Simulation summary

Compound & Space group & System & Functional & Remark & Result \\
\hline
uncovered, distorted (100) face of TaN in its cubic phase & - & C atom (bonded to 3 F and C; one of 2 alike) of intact adsorbed hexafluoroacetylacetone (enol), adsorbate coverage of 0.65 per nm² & r2SCAN on r2SCAN+rVV10 geometries & the thin slab distorts; the surface is metastable, as it has a lower form & ground-state q_Bader(C) 1.77 e; Q_Bader of C (final state, incl. core-hole charge) 0.76 e; adsorbate's uptake of Bader electrons in response to core ionisation (overstates the charge transfer) 0.57; CLS_max − CLS_min for C 1s over like atoms (initial state) 0.35 eV \\
bare TiN(100) surface & - & C atom (bonded to H and 2 C; one of 5 alike) of intact adsorbed aniline, adsorbate coverage of 0.86 per nm² & r2SCAN on r2SCAN+rVV10 geometries & - & ground-state q_Bader(C) -0.03 e; Q_Bader of C (final state, incl. core-hole charge) -1.32 e; adsorbate's uptake of Bader electrons in response to core ionisation (overstates the charge transfer) 0.94; CLS_max − CLS_min for C 1s over like atoms (initial state) 0.25 eV \\
bare NiSi(010), in the setting Pnma, whose b is the shortest axis & - & C atom (bonded to 3 H, and to Ni of the surface) of intact adsorbed InMe3, coverage 0.89 per nm² & r2SCAN on r2SCAN+rVV10 geometries & the thin slab distorts; the surface is metastable, as it has a lower form; partly dissociated, with a bond stretched by over 18%; at best metastable, as a reacted form is lower & ground-state q_Bader(C) -0.35 e; Q_Bader of C (final state, incl. core-hole charge) -1.16 e; adsorbate's uptake of Bader electrons in response to core ionisation (overstates the charge transfer) 0.61 \\
(101)-oriented α-cristobalite SiO2 with surface concentrations of 2.4 × 10¹⁴ OSi(CH3)3/cm² and 2.4 × 10¹⁴ OH/cm² & - & C atom (in C5H2F6O2; bonded to 3 F and C; one of 2 alike) of reacted hexafluoroacetylacetone (enol) (turned into C6H5F6O2 (with CH3 from the slab, on Si)), adsorbate coverage of 0.61 per nm² & r2SCAN on r2SCAN+rVV10 geometries & one of several forms of this termination; other products may be lower & ground-state q_Bader(C) 1.84 e; Q_Bader of C (final state, incl. core-hole charge) 0.85 e; adsorbate's uptake of Bader electrons in response to core ionisation (overstates the charge transfer) 0.13 \\
adsorbate-free Ir (111) facet & - & C atom (in C9H15Pt; bonded to 3 H and Pt; C-Pt 2.04 Å; one of 2 alike) of the adsorbed product of the step Pt(MeCp)Me3 → C9H15Pt* + H* (Pt(MeCp)Me3 dissociates at a C-H bond of the ring's methyl), adsorbate coverage of 0.98 per nm² & r2SCAN on r2SCAN+rVV10 geometries & the product may have lower forms; a charge-transfer final state, so the main line may lie higher & Q_Bader of C (final state, incl. core-hole charge) -1.05 e; adsorbate's uptake of Bader electrons in response to core ionisation (overstates the charge transfer) 0.86 \\
bare CoSi2(111), ending in a Si-Co-Si trilayer & - & C atom (bonded to 3 H and C) of intact adsorbed acetic acid, coverage 0.91 per nm² & r2SCAN on r2SCAN+rVV10 geometries & at best metastable, as a reacted form is lower & ground-state q_Bader(C) 0.06 e \\
bare diamond(100), with symmetric dimers (2×1) & - & surface C atom (bonded to 4 C; 0.7 Å below the surface's top heavy atom; one of 16 alike) & r2SCAN on r2SCAN+rVV10 geometries & - & ground-state q_Bader(C) 0.04 e; Q_Bader of C (final state, incl. core-hole charge) -0.99 e; CLS_max − CLS_min for C 1s over like atoms (initial state) 0.07 eV \\
hydroxylated monoclinic HfO2(-111), with 2.3 terminal OH and 2.3 bridging OH per nm² & - & C atom (bonded to 3 H and C) of intact adsorbed EtOH, coverage 0.76 per nm² & r2SCAN on r2SCAN+rVV10 geometries & - & ground-state q_Bader(C) 0.01 e; Q_Bader of C (final state, incl. core-hole charge) -1.12 e; adsorbate's uptake of Bader electrons in response to core ionisation (overstates the charge transfer) 0.09 \\
bare Pt(111) & - & C atom (in C9H9O3Ru; bonded to 3 C and Ru; one of 2 alike) of the adsorbed product of the step Ru(dmbd)(CO)3 → C9H9O3Ru* + H* (Ru(dmbd)(CO)3 dissociates at a C-H bond of one of the diene's methyls; dmbd = 2,3-dimethylbutadiene), coverage 0.94 per nm² & r2SCAN on r2SCAN+rVV10 geometries & the program warned about the relaxation's electronic state; the product may have lower forms & ground-state q_Bader(C) -0.11 e; Q_Bader of C (final state, incl. core-hole charge) -1.21 e; adsorbate's uptake of Bader electrons in response to core ionisation (overstates the charge transfer) 0.84 \\
adsorbate-free Al (111) facet & - & C atom (bonded to 2 C and O) of intact adsorbed acetylacetone (enol), adsorbate coverage of 0.91 per nm² & r2SCAN on r2SCAN+rVV10 geometries & - & ground-state q_Bader(C) 0.40 e; Q_Bader of C (final state, incl. core-hole charge) -0.65 e; adsorbate's uptake of Bader electrons in response to core ionisation (overstates the charge transfer) 0.59 \\
β-Si3N4 & - & carbon interstitial, charge +2, atom: C with 2 N at 1.39 Å and 2 Si at 2.04 to 2.05 Å, part of the defect & r²SCAN & - & C Bader charge q (ground state) 0.48 e \\
Ru(0001), with a quarter layer of O in hcp hollows (2×2) & - & C atom (in C2H5; bonded to 3 H and C) of reacted GaEt3 (split into C4H10Ga (on Ru) and C2H5 (on Ru)), coverage 0.99 per nm² & r2SCAN on r2SCAN+rVV10 geometries & other products may be lower & ground-state q_Bader(C) -0.01 e; Q_Bader of C (final state, incl. core-hole charge) -1.13 e; adsorbate's uptake of Bader electrons in response to core ionisation (overstates the charge transfer) 0.55 \\
bare (0001) surface of α-Al2O3 & - & C atom (in C2H5; bonded to 2 H and C, and to Al of the surface) of reacted ZnEt2 (split into C2H5Zn (on O) and C2H5 (on Al)), adsorbate coverage of 0.73 per nm² & r2SCAN on r2SCAN+rVV10 geometries & other products may be lower & ground-state q_Bader(C) -0.63 e; Q_Bader of C (final state, incl. core-hole charge) -1.29 e; adsorbate's uptake of Bader electrons in response to core ionisation (overstates the charge transfer) 0.18 \\
bare amorphous InGaZnO4 & - & C atom (bonded to 2 H, C and In; one of 2 alike) of intact adsorbed InEt3, coverage 0.86 per nm² & r2SCAN on r2SCAN+rVV10 geometries & one small patch, and a learned potential made the glass; at best metastable, as a reacted form is lower & ground-state q_Bader(C) -0.27 e; Q_Bader of C (final state, incl. core-hole charge) -1.12 e; adsorbate's uptake of Bader electrons in response to core ionisation (overstates the charge transfer) 0.15 \\
gaseous acetylacetone (enol) (Hacac) & - & C atom (bonded to 3 H and C; C-C 1.50 Å), in the isolated-molecule limit & r2SCAN on r2SCAN+rVV10 geometries & - & ground-state q_Bader(C) 0.05 e; Q_Bader of C (final state, incl. core-hole charge) -1.10 e \\
bare RuAl(110) surface & - & C atom (in C5H5Mg; bonded to H, 2 C and Mg; one of 5 alike) of reacted MgCp2 (split into C5H5Mg (on Al and Ru) and C5H5 (on Ru)), adsorbate coverage of 1.00 per nm² & r2SCAN on r2SCAN+rVV10 geometries & other products may be lower; a charge-transfer final state, so the main line may lie higher & Q_Bader of C (final state, incl. core-hole charge) -1.29 e; adsorbate's uptake of Bader electrons in response to core ionisation (overstates the charge transfer) 0.55 \\
single C atom inserted into amorphous Ta2N & - & in one cell, at the most stable site, with nearby atoms Ta 2.24, Ta 2.28, Ta 2.31, Ta 2.37, Ta 2.40, Ta 2.41, Ta 2.54 Å away & r²SCAN & a learned potential made the glass & Bader effective charge of C -1.80 e; approximate partial volume of C 0.8 Å^3; maximum host-atom displacement (Ta atom) 0.17 angstrom \\
TiSi2(001) (Strukturbericht C54, clean surface) & - & C atom (bonded to H, 2 C and Ru; one of 4 alike) of intact adsorbed RuCp2, adsorbate coverage of 0.64 per nm² & r2SCAN on r2SCAN+rVV10 geometries & the thin slab distorts; the surface is metastable, as it has a lower form; partly dissociated, with a bond stretched by over 18% & ground-state q_Bader(C) -0.09 e; Q_Bader of C (final state, incl. core-hole charge) -1.25 e; adsorbate's uptake of Bader electrons in response to core ionisation (overstates the charge transfer) 0.82; CLS_max − CLS_min for C 1s over like atoms (initial state) 0.21 eV \\
intermetallic NiAl & Pm-3m, No. 221 & carbon interstitial, energetically preferred site, C with 2 Ni and 4 Al neighbors & r²SCAN & - & net Bader charge of carbon -2.29 e; QTAIM atomic basin volume of C 13.0 Å^3 \\
bare Mo(110) & - & C atom (in C6H18HfN3; bonded to 3 H and N; C-N 1.47 Å; one of 5 alike) of the adsorbed product of the step Hf(NMe2)4 → Hf(NMe2)3* + NMe2*, coverage 0.89 per nm² & r2SCAN on r2SCAN+rVV10 geometries & the product may have lower forms & ground-state q_Bader(C) 0.26 e; Q_Bader of C (final state, incl. core-hole charge) -0.80 e; adsorbate's uptake of Bader electrons in response to core ionisation (overstates the charge transfer) 0.60; CLS_max − CLS_min for C 1s over like atoms (initial state) 0.44 eV \\
gaseous hexafluoroacetylacetone (enol) (Hhfac) & - & C atom (bonded to 3 F and C; C-F 1.32 to 1.35 Å, C-C 1.54 Å), isolated molecule & r2SCAN on r2SCAN+rVV10 geometries & - & ground-state q_Bader(C) 1.86 e; Q_Bader of C (final state, incl. core-hole charge) 0.92 e \\
clean Si0.5Ge0.5(100)-p(2×2) with buckled dimers & - & C atom (in C2H5; bonded to 2 H and C, and to Si of the surface) of reacted AlEt3 (split into C4H10Al (on Ge) and C2H5 (on Si)), adsorbate coverage of 0.82 per nm² & r2SCAN on r2SCAN+rVV10 geometries & one random arrangement of the alloy; other products may be lower & ground-state q_Bader(C) -0.64 e; Q_Bader of C (final state, incl. core-hole charge) -1.36 e; adsorbate's uptake of Bader electrons in response to core ionisation (overstates the charge transfer) 0.27 \\
bare Si(100) p(2×2) surface with tilted dimers & - & C atom (bonded to 3 H and C; one of 2 alike) of intact adsorbed SiH3(NEt2), adsorbate coverage of 0.85 per nm² & r2SCAN on r2SCAN+rVV10 geometries & at best metastable, as a reacted form is lower & ground-state q_Bader(C) 0.09 e; Q_Bader of C (final state, incl. core-hole charge) -1.10 e; adsorbate's uptake of Bader electrons in response to core ionisation (overstates the charge transfer) 0.17; CLS_max − CLS_min for C 1s over like atoms (initial state) 0.25 eV \\
β-Ga2O3 & C2/m, No. 12 & substitutional carbon on the oxygen site paired with substitutional silicon on the gallium site, charge -1, on the O site with 4 Ga at 1.87 to 2.07 Å and the Ga site with 4 O at 1.84 to 1.87 Å, atom: C with 1 Si at 1.76 Å and 3 Ga at 1.95 to 2.00 Å, part of the defect & r²SCAN & - & C Bader charge q (ground state) -1.99 e \\